* Mn$_5$Pd$_3$ in Cmmm, #65: r²SCAN bulk modulus B$_0$ 123 GPa